Computed values

1. bare cobalt(0001), H2O adsorbed on a full inhibitor layer of aniline (bound by aniline → C6H6N* + ½ H2; 2.0 per nm²), surface cell area 1.47 nm², p = 10 Pa: transition-state theory on rev-vdW-DF2//r2SCAN+rVV10 (remark: r2SCAN+rVV10 missed its lab check on layers' densities and losses; includes a rearrangement of the surface) log10 θeq of the intact molecule at 250 °C, neglecting reactions -7.2
2. amorphous Al2O3 surface bearing 7.2 OH groups per nm², MoO2Cl2 adsorbed on a full inhibitor layer of ethanethiol (bound by EtSH + OH* → C2H5S* + H2O; 4.5 per nm²), surface cell area 1.11 nm², p = 10 Pa: transition-state theory on rev-vdW-DF2//r2SCAN+rVV10 (remark: not checked against measurements; one patch of a glass that a learned potential made; the slab has a lower form; with estimated vibrations) log10 θeq of the intact molecule at 400 °C, neglecting reactions -9.2
3. amorphous SiO2 surface bearing 4.1 OH groups per nm², methoxo(methyl)bis(methylcyclopentadienyl)hafnium adsorbed on a full inhibitor layer of (dimethylamino)trimethylsilane (bound by SiMe3(NMe2) + H* → SiC3H9* + C2H7N; 2.8 per nm²), surface cell area 1.45 nm², p = 10 Pa: transition-state theory on optB88-vdW//r2SCAN+rVV10 (remark: not checked against measurements; one patch of a glass that a learned potential made; the slab has a lower form; with estimated vibrations) log10 θeq of the intact molecule at 250 °C, neglecting reactions -6.4
4. p(2×2) asymmetric-dimer structure of clean Si(100), B2H6 adsorbed, surface cell area 1.18 nm², p = 10 Pa: transition-state theory on HSE06-D3(BJ)//r2SCAN+rVV10 (remark: not checked against measurements) log10 θeq of the intact molecule at 250 °C, neglecting reactions -6.7
5. bare copper(111), bis(diethylamino)silane adsorbed, surface cell area 1.48 nm², p = 10 Pa: transition-state theory on optB88-vdW//r2SCAN+rVV10 (remark: not checked against measurements) log10 θeq of the intact molecule at 250 °C, neglecting reactions -4.5
6. bare tungsten(110), dicarbonyl(methylcyclopentadienyl)(nitrosyl)molybdenum adsorbed on a full inhibitor layer of bis(dimethylamino)dimethylsilane (bound by SiMe2(NMe2)2 → SiC4H12N* + C2H6N*; 1.3 per nm²), less one molecule per cell,, surface cell area 1.48 nm², p = 10 Pa: transition-state theory on r2SCAN+rVV10 (remark: not checked against measurements; with estimated vibrations) log10 θeq of the intact molecule at 250 °C, neglecting reactions 0.0
7. amorphous Ta2O5 with 4.7 OH per nm², bis(acetylacetonato)dicarbonylruthenium adsorbed, 1.27 nm² cell, gas at 10 Pa: transition-state theory on r2SCAN+rVV10 (remark: not checked against measurements; crowded by its periodic images; one patch of a glass that a learned potential made; the slab has a lower form) log10 θeq of the intact molecule at 250 °C, neglecting reactions -1.4
8. amorphous Si3N4 film surface with NH2 and NH site densities of 4.3 and 4.3 nm⁻², respectively, H2O adsorbed on a full inhibitor layer of acetic acid (bound by AcOH + NH2* → C2H3O2* + NH3; 4.3 per nm²), surface cell area 1.16 nm², p = 10 Pa: transition-state theory on ωB97M-V//r2SCAN+rVV10 (remark: r2SCAN+rVV10 missed its lab check on layers' densities and losses; one patch of a glass that a learned potential made; the slab has a lower form) log10 θeq of the intact molecule at 250 °C, neglecting reactions -6.4